{"compound": "melt-quenched amorphous InGaZnO₄ (quench rate 270 K/ps)", "system": "Ga atom (bonded to 4 O; 3.07 Å from the defect) at an O vacancy holding two H (charge 0; as two H on metals; the missing O was bonded to 1 In, 1 Ga and 2 Zn; nearest metals Ga at 1.8 Å, Zn at 2.0 Å, In at 2.2 Å, Zn at 2.3 Å and In at 3.6 Å)", "method": "HSE06 on r2SCAN geometries", "remark": "such values missed their lab check; a learned potential made the glass; the sign means little, as η is near 1", "C_Q(⁷¹Ga) [MHz]": 13.4}